We ran r²SCAN on SrPd2Ge (Pnma, no. 62) and found that its formation energy per atom is -0.73 eV atom⁻¹.